DFT results

pristine (0001) facet of β-phase Si3N4, B atom (in BF2; bonded to 2 F, and to N of the surface) of reacted BF3 (split into BF2 (on N and Si) and F (on Si)), coverage 0.67 per nm² by r²SCAN ΔSCF on r²SCAN+rVV10 geometries (remark: not checked against measurements; the surface is metastable, as it has a lower form; other products may be lower) → initial-state term of ΔEB(B 1s) relative to B attached to 3 F in BF3 gas 0.40 eV